First-principles data

GGA-PBEsol predicts that Sc2Ir3Si4 (space group Cmce) has a surface energy weighted by Wulff facet area fractions of 1.845 J m⁻², a percentage of total facet area from the dominant form in the equilibrium morphology of 25 %, a Wulff shape flatness of 1.09, an elongation ratio of the Wulff shape of 1.01, a sphericity Ψ of the equilibrium particle shape of 0.96 and a formation energy E_f of 5 nm NPs of -0.777 eV/atom.
GGA-PBEsol predicts that TaW3B4 (space group Pmm2) has a shear modulus of 208 GPa and a Young's modulus of 519 GPa.
r²SCAN gives the (114) surface of Pd2Pt5Zn (space group I4/mmm) (remark: on (114), S next to Pd and Pt, H to Pt) a r2SCAN dissociative adsorption energy of H2S (adjacent fragments) of -1.78 eV.
the study of a defect in HSE06 (with r2SCAN's lattice and size correction) predicts that V on Sc's site in cubic Sc2O3 (space group Ia-3) has a HSE06 donor charge transition level below the conduction band minimum of 3.21 eV, an acceptor transition level of the defect above the valence band maximum (HSE06) of 4.47 eV and a min(E_T − E_V, E_C − E_T) for the deepest defect level in HSE06 of 2.50 eV.
r²SCAN predicts that NdFeO3 (space group Pnma) (remark: 4f moments left out) has a magnetic moment of 0.0 Bohr magnetons per atom.
HSE06+D3 predicts that Ga3SiCN3 (space group Pmn21) has a magnetic moment of 0.0 Bohr magnetons per atom.
r²SCAN predicts that interstitial S in Hf3Zr2N4 (space group C2/m) has a S binding energy (one added atom) of 1.57 eV, a lattice volume expansion due to a single sulfur interstitial of 12.3 Å3 and a Δμ_tot of the cell upon incorporation of a single S atom of 0.00 μ_B.
r²SCAN gives a (001)-oriented ThAsS surface (space group P4/nmm) (remark: on (001), N next to Th, H to S) a r2SCAN NH3* dissociation barrier of 1.84 eV, a dissociative adsorption barrier of gas-phase NH3 (r2SCAN) of 0.97 eV, a r2SCAN dissociative adsorption energy of NH3 (adjacent fragments) of 0.93 eV and a r2SCAN saddle-point energy for NH3 dissociation of 0.975 eV.